First-principles data

With r2SCAN+rVV10, we obtain for the reaction O-H* + O-Zr(C5H5)(NMe2)2* → (O)2Zr(C5H5)(NMe2)* + HNMe2 (later ligand exchange; following O-H* + ZrCp(NMe2)3 → O-Zr(C5H5)(NMe2)2* + HNMe2; the grafted Zr is bonded to one O of the surface) on Si(100)-(2×1), with one OH and one H on each dimer, and every OH on the same side of the row (1.18 nm² cell) (remark: its k-points omit Γ, so the gap may be too wide; may be largely strain) a calculated electronic gap of the thin slab model with its surface states following the reaction and release of any volatile product of 1.53 eV. Calculations on a C atom (bonded to 3 H and Al; C-Al 2.01 Å; one of 2 alike) of intact adsorbed AlMe3 on NH2/NH-terminated β-Si3N4(10-10) with 4.5 NH2 nm⁻² and 4.5 NH nm⁻² (adsorbed at a surface density of 0.76 × 10¹⁴ per cm²) with r2SCAN ΔSCF on r2SCAN+rVV10 geometries (remark: not checked against measurements) yield a ΔBE(C 1s) vs. C bonded to 3 H and Al in AlMe3(g) of -2.02 eV, a C 1s XPS binding energy shift due to initial-state effects, relative to C attached to 3 H and Al in trimethylaluminum (TMA) vapor of -0.86 eV and a screening contribution to the C 1s CLS relative to gas-phase trimethylaluminum (C bonded to 3 H and Al) of -1.16 eV.